## NiCrAs2 (Pnnm)
r2SCAN results
per-atom electron population of the occupied As(4p) states: 3.7
arsenic 4p band centre (filled states only, Fermi level at zero): -3.78 eV

## Pt6La5Ca (Immm)
r2SCAN results
atomic volume: 24 A^3/atom

## UBiPb2O8 (Cmmm)
r2SCAN results
E_form: -1.8 eV atom⁻¹

## Ni2Hf3Si4 (C2/m)
r2SCAN results
E_form: -0.8 eV atom⁻¹

## CrTeBr (P3m1)
r2SCAN+rVV10 results
chromium electric field gradient (Vzz): 0.29 ×10²¹ V/m²
Cr-site field-gradient asymmetry parameter: 0.00
Cr NQCC (absolute value): 1.06 MHz
highest zero-field quadrupole resonance frequency of the Cr nuclei: 0.532 MHz
tellurium electric field gradient (Vzz): -16.2 ×10²¹ V/m²
Te-site field-gradient asymmetry parameter: 0.00

## Ru2HgRbO8 (C2/m)
r2SCAN results
shortest Ru–O bond length: 1.73 Å
shortest Hg–O bond length: 2.33 Å
shortest Rb–O bond length: 2.80 Å

## Ga4V8CN3 (P-3m1)
r2SCAN results
shear modulus: 110 GPa
modulus of elasticity: 266 GPa
Poisson's ratio: 0.21
crystallographic density Dx: 6.61 g cm⁻³
bulk modulus: 152 GPa
universal anisotropy index A^U: 0.61

## Au2Pd3Mg (Cmmm)
r2SCAN results
R at λ = 450 nm: 52 %
R at λ = 550 nm: 56 %
R at λ = 633 nm: 59 %
R at λ = 650 nm: 59 %

## SrIr2In9 (P6/mmm)
r2SCAN results
bare intraband plasma frequency ħω_p: 2.94 eV
smallest principal Drude plasma energy ħω_p: 2.69 eV
ħω of the lowest plasmon: 12.36 eV
quasi-static Q_LSPR (−ε1/ε2) at 633 nm: 0.15
solar-weighted absorptance of an optically thick sample: 40 %
VLT (10 nm film): 16 %

## ScCe2Cs3S6 (C2/m)
r2SCAN+rVV10 shifted to the HSE06 gap results
theoretical absorption threshold measured from the band-gap energy: 0.09 eV
direct optical absorption onset E_onset at 10 μm⁻¹: 5.13 eV
linear absorption coefficient (direct transitions, 589 nm): 0.00 per μm
ideal solar cell efficiency for a 0.5 μm thick absorber with direct absorption only: 6.4 %

## Mn3CrTa4 (P4/mmm)
r2SCAN results
mean Ta Bader volume: 14.9 Å^3
mean Cr Bader volume: 13.1 Å^3
mean Mn Bader volume: 13.8 Å^3

## Ni5Ga2Al (Cmmm)
r2SCAN results
R at λ = 450 nm: 47 %
R at λ = 550 nm: 59 %
R at λ = 633 nm: 64 %
R at λ = 650 nm: 65 %

## InZnSr2 (Fm-3m)
r2SCAN results
optical dielectric constant (real part, 633 nm): -4.3
ε2 at 633 nm: 15

## GaBiNa2Br6 (R3)
r2SCAN+rVV10 results
average electron effective mass: 1.00 mₑ

## CoP (Cmc2_1)
r2SCAN results
imaginary part of the interband dielectric function at 3 eV: 17
imaginary part of the interband dielectric function at 5 eV: 14

## Y4AsSe3 (I4/mmm)
r2SCAN results
theoretical band-gap energy: 0.0 eV